Simulation summary

HfZr2N3 (P-3m1), neutral Hf vacancy, 24-atom cell; GGA-PBEsol (remark: doubtful); density of states N(E) averaged over approximately E_F ± 0.4 eV: 0.255 states/eV per atom
Pt2Ni2GeSi3 (Pm); optB88-vdW; density of states N(E) averaged over approximately E_F ± 0.4 eV: 0.255 states/eV per atom
SrSbP (P4/nmm); r²SCAN (remark: doubtful); density of states N(E) averaged over approximately E_F ± 0.4 eV: 0.195 states/eV per atom
NbMoS2Se2 (P-6m2), neutral S_{Se}, 24-atom supercell; r2SCAN+D3(BJ) (remark: doubtful: the cells may differ in a second way, such as a distortion that only some of them made, so their differences needn't come from the stated change); density of states N(E) averaged over approximately E_F ± 0.4 eV: 0.421 states/eV per atom
Mo3ReTe8 (Pmm2); r²SCAN; density of states N(E) averaged over approximately E_F ± 0.4 eV: 0.218 states/eV per atom
BaRh2 (Fd-3m), La_{Ba}, sublattice concentration 1/8; GGA-PBEsol; density of states N(E) averaged over approximately E_F ± 0.4 eV: 1.163 states/eV per atom
PtPdSi2 (P21/m), Ge substituting for Si (site 1 of 2), 6.25% Ge; r²SCAN; density of states N(E) averaged over approximately E_F ± 0.4 eV: 0.244 states/eV per atom
Sn2GeSi5 (R3m); r²SCAN; density of states N(E) averaged over approximately E_F ± 0.4 eV: 0.042 states/eV per atom